Calculated properties

Compound	Space group	System	Functional	Remark	net spin magnetization integrated over the cell [μ_B]	Highest spin magnetic moment among all atomic sites [μ_B]
Mg3MnZn2O6	P3m1, trigonal	neutral O vacancy (V_O) (site 4 of 6), supercell size: 36 atoms	HSE03	not the ground state	15	4.002
CeAl2	Fd-3m	neutral Ce vacancy, 24-atom cell	PBEsol	-	5.812	0.659
Na5Cl4Br	R-3m, rhombohedral	neutral H interstitial (H_i), supercell size: 30 atoms	LDA	-	1	0.589
In3P2As	P3m1, trigonal	Cd atom occupying an In lattice site (Cd_In) (next to 3 As and 1 P), 1 out of 12	HSE06+D3(BJ)	doubtful	0.000	0.000